Calculated properties

Task: estimate the GGA-PBEsol result for the (0 1 0) surface of ZnBi2O4 (C2/m) (5.1 Å thick film).
Answer: surface energy 0.74 J/m²

Task: estimate the HSE result for the (1 0 0) surface of WRhNi6 (I4/mmm) (9.1 Å thick film) (remark: doubtful: it includes the strain energy of another functional's geometry).
Answer: surface energy 2.10 J/m²

Task: estimate the r²SCAN result for In_Rh in Ti2Rh (I4/mmm) (dopant: In, 11.1%).
Answer: lattice constant a 3.072 Å, lattice constant c 9.887 Å, mean distance from the doped site to its 8 nearest neighbours 2.759 Å and change in volume per atom 2.275 %

Task: estimate the r²SCAN result for Te_Ge in ilmenite-type zinc metagermanate (1 out of 8).
Answer: substitution energy 4.35 eV

Q: What does r²SCAN give for Cu2ZnAl2 (P2/c)?
A: The density of states within about 0.4 eV of the Fermi level is 0.221 states/eV per atom.

Task: estimate the B3LYP result for Zn substituting for Ag in AgNi2AsO6 (R3) (1 in 4).
Answer: net spin moment of the cell 9 μB and largest spin moment on one atom 1.721 μB

Task: estimate the GGA-PBEsol result for Ag substituting for Ti in TiO2-II (Pbcn) (25% Ag) (remark: doubtful: the moment doesn't fit the electron count, so bands are partly filled on this k-mesh).
Answer: net spin moment of the cell 0.693 μB and largest spin moment on one atom 0.219 μB

Task: estimate the HSE result for LaYCrN4 (P2_1/m).
Answer: calculated smallest direct gap 2.395 eV

Q: What does PET-OMAD-S (machine-learned potential) give for the (001) surface of Pt8PdCu2 (C2/m) (11.8 Å film)?
A: The surface energy is 2.07 J/m².

Q: What does HSE12 give for the (0 0 1) surface of ullmannite-type IrBiTe (16.3 Å thick film)?
A: The ionization energy is 5.08 eV.

Task: estimate the HSE result for the (11-20) surface of BaPtZn (P-6m2) (8.8 Å thick film).
Answer: calculated band gap 0.00 eV

Q: What does HSE give for Hf3RhS6 (R-3) (remark: doubtful: it includes the strain energy of another functional's geometry)?
A: The formation energy is -1.49 eV per atom.

Q: What does PET-MAD-S 1.6 (machine-learned potential) give for the (11-20) surface of InAl3N2P2 (P3m1) (8.8 Å film)?
A: The surface energy is 0.16 J/m².

Task: estimate the GGA-PBEsol result for Sn5GeSi6C4 (Fmm2).
Answer: volume 18.4 Å³ per atom

Q: What does PET-MAD-S 1.6 (machine-learned potential) give for As_Te (next to 4 Pb and 2 Sn) in PbSnSTe (P-1) (1 out of 8)?
A: The substitution energy is 0.65 eV.

Q: What does r²SCAN give for the (1 0 0) surface of Ir2PdSi2 (P4/mbm) (17.5 Å thick film)?
A: The mean distance to the nearest neighbour is 2.456 Å, the distance between the film's outermost nuclei is 16.03 Å and the shortest distance between two atoms is 2.391 Å.